DFT results

monoclinic HfO<sub>2</sub>, Hf vacancy, charge +1, spin 1/2, about C1 symmetry, nucleus: Hf with 7 O at 2.04 to 2.22 Å, 2.22 Å from the atom with the most spin | r²SCAN on HSE06 geometries (remark: a lower, rearranged state exists; the state is in doubt) | site spin magnetisation (Voronoi-cell integration): -0.006 electrons
alpha-quartz SiO2 [P3221], C on Si's site next to interstitial O, charge +1, spin 1/2, about C1 symmetry, nucleus: Si with 4 O at 1.59 to 1.71 Å, 2.44 Å from the atom with the most spin | DD-PBE0 on HSE06 geometries | site spin magnetisation (Voronoi-cell integration): 0.003 electrons